DFT results

When a substitutional Ca impurity at the Ba site (Ca$_{\mathrm{Ba}}$) in Ba$_{2}$Se$_{3}$ in Cmc2$_{1}$ (1 in 12) is calculated with hybrid DFT (HSE06), the calculated widest gap near the Fermi level is 2.310 eV and the calculated gap between filled and empty levels is 2.310 eV.
We ran rev-vdW-DF2 on a sheet of InSiTe$_{3}$ in P$\bar{3}$1m (2 layers) and found that its ionization potential is 5.31 eV.
When neutral antisite Ru on the Ta sublattice (Ru$_{\mathrm{Ta}}$) in TaRu$_{5}$ in C2/c (36-atom cell) is calculated with r²SCAN+SOC, the density of states within about 0.4 eV of the Fermi level is 0.963 states/eV per atom.
We ran vdW-DF-cx on MgCu$_{2}$Se$_{2}$ (10$\bar{1}$1) in R$\bar{3}$m (10.0 Å film) (remark: doubtful: it includes the strain energy of another functional's geometry) and found that its surface energy is 0.63 J/m2.
When AlO in Immm is calculated with DFT (PBEsol), the bulk modulus is 102 GPa.
We ran DFT (r2SCAN) on Pd$_{3}$CuGa$_{2}$ (110) in P4/mmm (6.6 Å film) and found that its mean distance to the nearest neighbour is 2.559 Å, its distance between the film's outermost nuclei is 4.744 Å and its shortest distance between two atoms is 2.495 Å.
We ran PBEsol+DMFT on Ba$_{3}$FeRuO$_{8}$ in R3m and found that its largest lasting moment of a d shell in the paramagnet is 3.618 μB and its largest instantaneous moment of a d shell is 3.791 μB.
When Rb$_{2}$ZrCl$_{4}$Br$_{2}$ (101) in I4/m (17.9 Å film) is calculated with GAM (remark: doubtful: it includes the strain energy of another functional's geometry), the surface energy is 0.07 J/m2.
We ran PBEsol+DMFT on NiCu$_{3}$ in P$\bar{6}$m2 and found that its calculated band gap is 0.00 eV. Experimentally, Cu0.75Ni0.25 (alloy, Fm-3m) has a band gap of 0 eV (metallic, no gap).
When Sn$_{3}$SiGe$_{2}$N$_{8}$ in Cm is calculated with rev-vdW-DF2, the hole mass (harmonic mean over directions) is 0.779 m_e.
We ran SevenNet-0 (machine-learned potential) on a neutral O vacancy (V$_{\mathrm{O}}$) (site 3 of 3) in GeAl$_{2}$O$_{4}$ in Ama2 (42-atom cell, from the pure elements) and found that its formation energy is 5.80 eV.
We ran DFT (r2SCAN) on a neutral In vacancy (V$_{\mathrm{In}}$) in In$_{2}$GaAlN$_{4}$ in Amm2 (32-atom cell) and found that its mean outward shift of the defect site's first shell of neighbours is 0.153 Å and its largest shift of a host atom is 0.216 Å.
We ran DFT (PBEsol) on a substitutional P impurity at the Sb site (P$_{\mathrm{Sb}}$) (next to 4 In) in In$_{3}$Ga$_{3}$As$_{4}$Sb$_{2}$ in Pmm2 (1 in 4) and found that its substitution energy is -0.50 eV.
When a neutral Zr vacancy (next to 5 N and 2 O) in Zr5N5O2 in C2/m (36-atom cell, from the pure elements) is calculated with DFT (PBEsol), the formation energy is 7.41 eV.
When TiNi$_{4}$ (110) in I4/m (15.9 Å film) is calculated with MS1, the density of states within about 0.2 eV of the Fermi level is 1.176 states/eV per atom.
We ran DFT (r2SCAN) on a substitutional P impurity at the O site (P$_{\mathrm{O}}$) (next to 2 Al and 2 Mg) in CaTi2O4-type MgAl$_{2}$O$_{4}$ (1 in 40) (remark: doubtful) and found that its calculated widest gap near the Fermi level is 2.118 eV.